Computed values

Calculations on K2Sb4O11 [C2/m] (at 300 K) with r2SCAN meta-GGA yield a frequency below which heat is carried (50%) of 181 cm-1 and a frequency below which heat is carried (90%) of 486 cm-1.
With r2SCAN meta-GGA, we obtain for RhSbTe [P213] (at 600 K) a frequency below which heat is carried (50%) of 65 cm-1 and a frequency below which heat is carried (90%) of 141 cm-1.
Calculations on K5Pr4Si4O16F [No. 82] (at a temperature of 300 K) with r2SCAN meta-GGA yield a frequency below which heat is carried (50%) of 53 cm-1 and a frequency below which heat is carried (90%) of 126 cm-1.
With r2SCAN meta-GGA, we obtain for PbZnF6 [No. 148] (at a temperature of 300 K) a frequency below which heat is carried (50%) of 46 cm-1 and a frequency below which heat is carried (90%) of 110 cm-1.